PBEsol run on IrGe2 in Fm-3m finished: volume per atom = 17 Å³/atom